{"compound": "a-SiO2 with OSi(CH3)3 and OH surface densities of 2.1 and 2.1 nm⁻²", "system": "band of the Si-O stretch of OH bonded to Si (mixed with the bend of OH bonded to Si; motion of the slab's own bonds; one mode per cell), A_cell = 1.5 nm²", "method": "r2SCAN+rVV10", "remark": "such values missed their lab check in r2SCAN+rVV10; one small patch, and a learned potential made the glass", "harm. freq. [1/cm]": 917}
{"compound": "diamond cubic silicon", "space_group": "No. 227", "system": "nearest-neighbor Al_Si–C_Si pair, charge -1, C3v symmetry, local vibrational mode: the 2nd highest of 2", "method": "HSE06 at r2SCAN's lattice", "ω_harm (64-site cell, 1 k-point) [1/cm]": 592}